formula & space group & method & calculated band gap [eV] \\
\hline
triclinic C12H22O4 & P-1 & r²SCAN+rVV10 & 5.68 \\
orthorhombic Cs5ScO4 & Pmmn & HSE06 & 2.94 \\
rhombohedral Mg3Ga2S6 & R3 & HSE06 & 3.21 \\
cubic Cs2TlAlH6 & Fm-3m & HSE06 & 1.75 \\
triclinic Ba2C2I & P-1 & HSE06 & 0.00 \\
γ-lead orthovanadate & - & r2SCAN & 3.35 \\
MnFeIrSi & F-43m & HSE06 & 0.00 \\
tetragonal Ca2Ag3Zn4In & P-4m2 & r2SCAN & 0.00 \\
Sc2ZrAgO & P4/mmm & r2SCAN & 0.00 \\
orthorhombic MgRh2O4 & Pnma & HSE06 & 3.00 \\
triclinic C18H12CuN6S4 & P-1 & HSE06 & 1.94 \\
monoclinic Ca4AsTe2Cl & P2/m & HSE06 & 1.70 \\
Ag5Zn2F12 & C2/m & HSE06 & 1.50 \\
orthorhombic PtSiS & Pbca & HSE06 & 1.80 \\
triclinic CoMnS3 & P-1 & HSE06 & 0.43 \\
monoclinic Na3PaTi2Te6 & C2/m & HSE06 & 0.69 \\
tetragonal RbAl(NH2)4 & P4/n & HSE06 & 4.79 \\
orthorhombic RbNiScF6 & Imma & HSE06 & 6.11 \\
tetragonal MgMn5O8 & I-4m2 & HSE06 & 2.77 \\
tetragonal V2CoPt & P4/mmm & r2SCAN & 0.00 \\
orthorhombic Sn2GeTe3 & Immm & HSE06 & 0.23 \\
monoclinic Mg3BiSb & P2_1/m & HSE06 & 0.75 \\
rhombohedral CrSnSe2 & R-3m & HSE06 & 0.00 \\
orthorhombic CaMgPtSn & Cmc2_1 & r2SCAN & 0.00 \\